DFT results

| crystal | space group | case | theory | result |
|---|---|---|---|---|
| MgY₂ | P4/mmm | (1 1 0)-oriented surface, 10.3 Å thick film | WC | density of states within about 0.2 eV of the Fermi level 1.452 states/eV per atom |
| Nb₅Ir₄Rh | P4/mmm | - | HSE | density of states within about 0.2 eV of the Fermi level 0.691 states/eV per atom |
| Ba₂Sr₂Ca₃ | P-1 | (0 1 0)-oriented surface, 17.0 Å thick film | r²SCAN | density of states within about 0.2 eV of the Fermi level 1.395 states/eV per atom |
| Sr2CaAu | Pnma | (010) surface, 5.2 Å film | GGA-PBEsol | density of states within about 0.2 eV of the Fermi level 0.957 states/eV per atom |
| CaAuAl2 | Cmcm | (001) surface, 10.5 Å film | HSE | density of states within about 0.2 eV of the Fermi level 0.389 states/eV per atom |
| Hf₂TiSe₄Te₂ | Cm | - | r2SCAN+D3(BJ) | density of states within about 0.2 eV of the Fermi level 0.203 states/eV per atom |
| Cu2SbTe3 | Cc | (010) surface, 22.0 Å film | HSE | density of states within about 0.2 eV of the Fermi level 0.387 states/eV per atom |
| VPd | P4/nmm | - | GGA-PBEsol | density of states within about 0.2 eV of the Fermi level 0.978 states/eV per atom; elastic constant C11 215.8 GPa; elastic constant C12 230.0 GPa; elastic constant C13 185.0 GPa; elastic constant C33 234.1 GPa; elastic constant C44 84.63 GPa |